compound & symmetry & theory & energy below which phonons contribute half of the electrical resistivity at 77 K [meV] \\
\hline
cubic HfPtRuZn & F$\bar{4}$3m & DFT (r2SCAN) & 12 \\
orthorhombic HoZn$_{2}$ & Imma & DFT (r2SCAN) & 10 \\
tetragonal PdTi$_{4}$Zn & P4/mmm & DFT (r2SCAN) & 12 \\
hexagonal IrSnTm & P$\bar{6}$2m & DFT (r2SCAN) & 7.4 \\
tetragonal Hf$_{2}$Pd & I4/mmm & PBEsol + spin-orbit coupling & 11 \\
A15 CoV$_{3}$ & - & DFT (r2SCAN) & 25 \\
tetragonal Mo$_{3}$P & I$\bar{4}$2m & DFT (r2SCAN) & 16 \\
BaPt & P63/mmc & PBEsol + spin-orbit coupling & 7.2 \\
rhombohedral Al$_{7}$Au$_{3}$Pr & R$\bar{3}$c & DFT (r2SCAN) & 13 \\
MgTi3N & Pm-3m & DFT (r2SCAN) & 21 \\
tetragonal Ca$_{4}$In$_{2}$N & I4$_{1}$/amd & DFT (r2SCAN) & 10 \\
orthorhombic Ga$_{3}$Rh & Cmcm & DFT (r2SCAN) & 9.5 \\
hexagonal AlC$_{2}$V$_{3}$ & P6$_{3}$/mmc & DFT (r2SCAN) & 28 \\
NiIr8 & I4/mmm & PBEsol + spin-orbit coupling & 17 \\
monoclinic Rh$_{2}$Sr$_{2}$Zn$_{3}$ & C2/m & DFT (r2SCAN) & 11 \\
monoclinic Pd$_{5}$Si$_{2}$ & C2/c & DFT (r2SCAN) & 7.9 \\
tetragonal CuNiZn$_{2}$ & P4/mmm & DFT (r2SCAN) & 14 \\
Y3MgRh3Zn2 & Amm2 & DFT (r2SCAN) & 11 \\
La2Ni4GeP3 & P-4m2 & DFT (r2SCAN) & 9.7 \\
tetragonal AsLa$_{5}$Te$_{4}$ & I4/mmm & DFT (r2SCAN) & 9.6 \\
HoRh & Pm-3m & DFT (r2SCAN) & 8.5 \\
orthorhombic NiScZn & Cmcm & DFT (r2SCAN) & 16 \\
Nb2B3 & Cmcm & DFT (r2SCAN) & 26 \\
Mo8P5 & Pm & DFT (r2SCAN) & 13 \\
orthorhombic RhSr$_{4}$Zn$_{3}$ & Pmm2 & DFT (r2SCAN) & 8.6 \\
tetragonal B$_{2}$Rh$_{5}$Sc$_{3}$ & P4/mbm & DFT (r2SCAN) & 15 \\
Zr5CN4 & R-3m & DFT (r2SCAN) & 20 \\
hexagonal Ag$_{5}$Sr & P6/mmm & DFT (r2SCAN) & 7.7 \\
LaPdHg & P-62m & PBEsol + spin-orbit coupling & 9.0 \\
tetragonal BaOSb$_{2}$Sc$_{2}$ & P4/mmm & PBEsol + spin-orbit coupling & 13 \\
tetragonal Au$_{2}$MgPd & P4/mmm & PBEsol + spin-orbit coupling & 10 \\
tetragonal Ge$_{2}$W & I4/mmm & DFT (r2SCAN) & 16 \\